Calculated properties

Crystal & Symmetry & System & Theory & Remark & Surface energy per unit area [J/m2] \\
\hline
orthorhombic Pd₆Ag₅Bi & Cmmm & (010) slab, t_film = 18.7 Å & HSEsol & doubtful: it includes the strain energy of another functional's geometry & 1.28 \\
Cs2SrZn2Se4 & C2/m & (010) surface, 4.2 Å film & WC & doubtful: it includes the strain energy of another functional's geometry & 0.41 \\
orthorhombic MoRh₂ & Pnma & (001) slab, t_film = 4.1 Å & HISS & doubtful: it includes the strain energy of another functional's geometry & 2.91 \\
tetragonal Ca₄Pd₂N & I4/mmm & (100) slab, t_film = 11.7 Å & PET-OMat-S (machine-learned potential) & - & 0.53 \\
heazlewoodite-type trinickel diselenide & - & (0001) slab, t_film = 4.7 Å & r²SCAN & - & 1.31 \\
tetragonal BaLaAu₄ & I4̄m2 & (100) slab, t_film = 6.3 Å & GGA-PBEsol & doubtful: the cell's symmetry or starting geometry may have kept it from a lower structure & 0.87 \\
Fe5Co & P-3m1 & (11-20) surface, 7.9 Å film & r²SCAN & - & 2.59 \\
hexagonal tricopper silicide & P6₃/mmc & (0001) slab, t_film = 8.1 Å & GGA-PBEsol & - & 1.30 \\
tetragonal PdAu₄Ag₃ & I4/mmm & (100) slab, t_film = 8.1 Å & r²SCAN & - & 1.12 \\
KBaSb & P63/mmc & (11-20) surface, 6.0 Å film & r²SCAN & - & 0.43 \\
trigonal LaNiO₆I & P312 & (112̄0) slab, t_film = 10.4 Å & GGA-PBEsol & - & 0.75 \\
monoclinic Sc₃Zn₄Al₂ & C2/m & (010) slab, t_film = 4.3 Å & HSE & doubtful: it includes the strain energy of another functional's geometry & 1.37 \\
tetragonal Zr₅GaSn₂ & I4/mcm & (100) slab, t_film = 11.1 Å & HSE & doubtful: it includes the strain energy of another functional's geometry & 1.73 \\
tetragonal indium bismuthide & P4/nmm & (100) slab, t_film = 12.2 Å & r2SCAN+D3(BJ) & doubtful: it includes the strain energy of another functional's geometry & 0.65 \\
orthorhombic ScAgSe₂ & P2₁2₁2₁ & (001) slab, t_film = 6.5 Å & PET-OMat-S+D3(BJ) (machine-learned potential) & - & 0.63 \\
tetragonal W₃Mo & I4/mmm & (100) slab, t_film = 6.7 Å & r²SCAN & - & 3.49 \\
tetragonal PtNi₅ & P4/mmm & (110) slab, t_film = 5.5 Å & HSE & doubtful: it includes the strain energy of another functional's geometry & 1.50 \\
rhombohedral Ga₃Al₂P₃Sb₂ & R3m & (112̄0) slab, t_film = 8.1 Å & MACE-MPA-0 (machine-learned potential) & - & 0.49 \\
orthorhombic barium zinc oxysulfide & Pca2₁ & (100) slab, t_film = 6.2 Å & HSE & - & 0.34 \\
tetragonal Ta₃WMo₂ & P4/mmm & (110) slab, t_film = 4.5 Å & r2SCAN+rVV10 & - & 3.30 \\
tetragonal CdSn₂Te₃ & I4/mmm & (100) slab, t_film = 8.8 Å & PET-MAD-S 1.6 (machine-learned potential) & - & 0.17 \\
monoclinic Y₆N₅F & C2/m & (010) slab, t_film = 5.2 Å & GGA-PBEsol & - & 2.98 \\
monoclinic fergusonite lutetium niobate & - & (110) slab, t_film = 4.7 Å & GGA-PBEsol & - & 1.06 \\
orthorhombic TaV₂Si₆ & C222 & (001) slab, t_film = 6.4 Å & LDA & doubtful: it includes the strain energy of another functional's geometry & 2.62 \\
tetragonal Hf₂Rh₂Au & P4/mbm & (101) slab, t_film = 10.3 Å & GGA-PBEsol & - & 1.95 \\
tetragonal TiCoGe₂ & P4/nmm & (100) slab, t_film = 5.5 Å & LDA & doubtful: it includes the strain energy of another functional's geometry & 2.12 \\
Pt5Ge2 & C2/c & (001) surface, 11.1 Å film & HSE & doubtful: it includes the strain energy of another functional's geometry & 1.66 \\
cubic LaN₂ & Fm3̄m & (110) slab, t_film = 4.1 Å & r²SCAN & - & -1.90 \\
rhombohedral Sr₂P & R3̄m & (112̄0) slab, t_film = 4.5 Å & vdW-DF & doubtful: it includes the strain energy of another functional's geometry & 0.63 \\
trigonal CdZn₃S₂Te₂ & P3m1 & (112̄0) slab, t_film = 6.2 Å & HSE & - & 0.28 \\
tetragonal Ba₂InO₄ & I4/mmm & (001) slab, t_film = 13.1 Å & r²SCAN & - & 0.56 \\
trigonal KRhTe₂ & P3̄m1 & (101̄0) slab, t_film = 7.1 Å & HSE03+SOC & doubtful: it includes the strain energy of another functional's geometry & 0.46 \\